Formula  Symmetry  Theory  Result
TiRh5P  P4/mmm  DFT (r2SCAN)  ħω_p (intraband, unscreened) 4.83 eV; lowest principal unscreened plasma frequency 4.70 eV; lowest plasmon frequency 23.23 eV; solar absorptance at zero transmittance 39 %; visible light transmission (VLT) through a 10 nm film 15 %; hyperbolic window width 0.00 eV
InNb4S8  F-43m  DFT (r2SCAN)  Drude plasma energy ħΩ_p 1.09 eV; r.m.s. Fermi speed 1.29 ×10⁵ m/s; resistivity–mean free path product (ρλ) 54.4 ×10⁻¹⁶ Ω m²